DFT results

Compound & Symmetry & System & Functional & Remark & Result \\
\hline
Ba4CuAuAs2 & P4/mmm & 1 + 1 superlattice & HSE06 & - & density 6.301 g/cm³; mean distance to the nearest neighbour 3.449 Å; lattice constant a 5.631 Å; lattice constant c 7.977 Å; mean distance from Au to its 8 nearest neighbours 3.452 Å; mean distance from Cu to its 8 nearest neighbours 3.449 Å \\
Zr2CuAsP & P3m1 & 4 + 4 superlattice & r²SCAN & - & density 6.777 g/cm³; mean distance to the nearest neighbour 2.489 Å; lattice constant a 3.867 Å; lattice constant c 26.62 Å; mean distance from As to its 3 nearest neighbours 2.471 Å; mean distance from P to its 3 nearest neighbours 2.419 Å \\
SrLiBiTe3 & P2_1/m & - & PBEsol & - & hole mass (harmonic mean over directions) 0.571 m_e \\
Pd2TeSeS2 & P21 & 2 + 2 superlattice & r²SCAN & - & mean electron mass 0.58 electron masses \\
Sr2OTe & P4/nmm & - & MACE-MPA-0+D3(BJ) (machine-learned potential) & - & volume 26.6 Å³ per atom \\
ordered YSi1.5Ge1.5 & Amm2 & 1 + 1 superlattice & PET-OMAD-S (machine-learned potential) & - & volume 19.2 Å³ per atom \\
ordered Nb2Se1.5S1.5 & Pm & 1 + 1 superlattice & HSE06 & - & energy of formation -1.11 eV per atom \\
Hf2Zr2MnFe3 & P4/mmm & 4 + 4 superlattice & MACE-MPA-0 (machine-learned potential) & - & energy of formation -0.23 eV per atom \\
PtAu3 & R-3m & - & OFR2 & - & density of states within about 0.4 eV of the Fermi level 0.394 states/eV per atom \\
Ti2TaNbBi2 & P2_1/m & 2 + 2 superlattice & rSCAN & doubtful: the average over energy may be far from the value at the Fermi level itself, and can even change the other way & density of states within about 0.4 eV of the Fermi level 0.636 states/eV per atom \\
Cr2Ru3Rh3Zn4 & Pmmm & 1 + 1 superlattice & MACE-MPA-0 (machine-learned potential) & - & volume 13.6 Å³ per atom \\
Sc3Ru2Fe & Cmmm & - & PET-OMat-S (machine-learned potential) & - & energy of formation -0.34 eV per atom \\